DD-r²SCAN run on rock-salt magnesia, C-for-O substitution, M_tot = 1 μ_B at q = +3, M_tot = 2 μ_B at q = +2, metastable state at q = +3 (remark: it has rearranged away from the named sites; one charge is never the lowest (negative U); one vibration describes it poorly; such values missed their lab check) finished: HR factor, q = +3, starting at the q = +2 geometry = 66, effective harmonic phonon energy of the q = +3 potential energy curve in the +3/+2 configuration coordinate diagram = 25 meV, HR factor, q = +2, starting at the q = +3 geometry = 80, effective harmonic phonon energy of the q = +2 potential energy curve in the +3/+2 configuration coordinate diagram = 30 meV, spectral width of the emission at T = 0 K (e⁻ capture, initial q = +3) = 0.58 eV
PBEsol on rescaled r²SCAN geometries run on copper (Cu) [Fm3̄m, cubic], Mo-Ti complex formed by replacing two Cu atoms with one Mo and one Ti, separated by 2.49 Å, their lattice sites by 2.53 Å, 4 host atoms adjacent to both, 108-site supercell (remark: the same calculation in r2SCAN missed its lab check on indium's pairs in Cu and Ag; the interaction reaches far, so further shells and periodic images may matter) finished: binding energy (positive for attraction) = 0.442 eV
PBEsol run on interfacial Zr at coincident Cu(111)/3C-SiC(1̄1̄1̄) (C-terminated), solute coverage 1 atom per 0.72 nm², 13:9 coincidence cell, 13.9° rotation, SiC strained -1.4% and -1.4% (remark: the same calculation in r2SCAN missed its lab check; an idealized interface, with no sites tried inside the SiC; includes a transfer of charge that parted faces wouldn't have) finished: Rice-Wang embrittlement energy per solute atom, signed negative for embrittlers and positive for cohesion enhancers, solute ending up on the SiC fracture surface = -2.14 eV
G0W0@ωB97X-D3(BJ)//ωB97X-D3(BJ) run on gaseous ZrCl(OEt), name: chloro(ethoxo)zirconium (remark: not checked against measurements; a ground state's spin is unsure) finished: negative of the energy of occupied level 1 relative to vacuum, counted from the highest, degenerate levels grouped = 6.8 eV, negative of the energy of occupied level 2 relative to vacuum, counted from the highest, degenerate levels grouped = 7.0 eV, negative of the energy of occupied level 3 relative to vacuum, counted from the highest, degenerate levels grouped = 11.0 eV, negative of the energy of occupied level 4 relative to vacuum, counted from the highest, degenerate levels grouped = 11.4 eV, negative of the energy of occupied level 5 relative to vacuum, counted from the highest, degenerate levels grouped = 12.0 eV, negative of the energy of occupied level 6 relative to vacuum, counted from the highest, degenerate levels grouped = 13.8 eV
r²SCAN run on amorphous Ga-Zn-O with Ga:Zn = 1:5, O atom (bonded to 1 Ga and 3 Zn; 3.76 Å from the defect) at interstitial H (charge -1; as a hydroxyl; nearest metals Zn at 2.4 Å, Zn at 2.4 Å, Zn at 2.5 Å, Ga at 2.6 Å and Zn at 2.8 Å) (remark: such values missed their lab check; a learned potential made the glass; metals trap two of the electrons, and in HSE06 such forms are almost never as stable as charge +1; the sign means little, as η is near 1) finished: nuclear quadrupole coupling constant C_Q of ¹⁷O = -3.03 MHz, η_Q = 0.92
HSE06 on r²SCAN geometries run on amorphous In-Ga-O with In:Ga = 1:2, In atom (bonded to 6 O; to 5 O without the defect; 2.66 Å from the defect) at interstitial H (charge +1; as a hydroxyl; nearest metals In at 2.5 Å, In at 2.5 Å, In at 2.7 Å, Ga at 2.7 Å and Ga at 2.7 Å) (remark: such values missed their lab check, which had only other elements; a learned potential made the glass) finished: ¹¹⁵In quadrupolar coupling constant C_Q = 316 MHz
r²SCAN+rVV10 run on hafnium diselenide (HfSe₂) [P3̄m1, trigonal], (0001) surface plane, 1T polytype, selenium-terminated on both sides, 18.6 Å slab relaxed in a 1×1 cell, cut across a 3.10 Å interplanar gap (remark: on a k-mesh that may miss the band edges) finished: calculated energy gap of the slab with surface states taken into account = 0.83 eV
r²SCAN run on amorphous indium gallium zinc oxide with an atomic ratio of In:Ga:Zn = 3:1:1, In atom (bonded to 6 O; 2.66 Å from the defect) at interstitial H (charge +1; as a hydroxyl; nearest metals In at 2.5 Å, Ga at 2.6 Å, In at 2.7 Å, In at 2.7 Å and In at 2.7 Å) (remark: not checked against measurements; a learned potential made the glass; without the cell's charged background, about 0.2 eV higher per unit of positive charge; with the core hole its sign may differ) finished: initial-state ΔBE(In 1s) vs. the In mean in the defect-free film = -0.37 eV, initial-state In 1s core-level shift (CLS) from the same atom's binding energy in the pristine structure = 0.26 eV
HSE06 run on HZO (HfZrO₄) [Pc, monoclinic], pair made of a La-for-Hf substitution and a Ta-for-Hf substitution, polar orthorhombic phase, Hf and Zr in alternate (001) planes, charge -1, spin 1/2, about C1 symmetry, nucleus: O with 1 Ta at 2.14 Å, 2 Zr at 2.15 to 2.26 Å and 1 Hf at 2.26 Å, 2.14 Å from the atom with the most spin finished: smallest-magnitude principal value of the ¹⁷O hyperfine tensor = 5.13 MHz, ¹⁷O principal hyperfine coupling constant (middle by magnitude) = -6.00 MHz, largest-magnitude principal value of the ¹⁷O hyperfine tensor = 6.36 MHz, core-polarization contribution to the ¹⁷O isotropic hyperfine coupling constant = 1.58 MHz
r²SCAN+rVV10 run on TiN/Al₀.₆₇Sc₀.₃₃N/TiN stack in short circuit ((0001)-oriented wurtzite film, Ti-terminated (111) electrodes), 8 cation planes thick, ordered alloy with zigzag chains of the rarer cation, rock-salt TiN strained to fit the film, abrupt single-domain model, with 1/3 H added for each outermost cation at its top interface, polarized away from the top interface (remark: not checked against measurements; the electrode is strained by up to 5.6%) finished: zero-field P_z of the mid-film structure (layered hexagonal reference) = 112.6 μC/cm², D (mid-film) = 115.6 μC/cm², mid-film ε_⊥ (vs. bulk clamped to the film's in-plane lattice) = 0.8 %
HSE06 ΔSCF on r²SCAN geometries run on amorphous In-Ga-O with In:Ga = 2:1, O atom (neighbours Ga at 2.01 Å (which has 5 O), In at 2.14 Å (5 O), In at 2.15 Å (6 O), In at 2.37 Å (6 O)), defect-free, melt-quenched sample 4 (remark: not checked against measurements; a learned potential made the glass) finished: XPS chemical shift ΔE_b of the O 1s level relative to its mean in the defect-free film = -0.13 eV
PBEsol on r²SCAN geometries run on tantalum metal (Ta) [Im3̄m, cubic], substitutional Fe dopant finished: local magnetic moment on Fe = 0 μ_B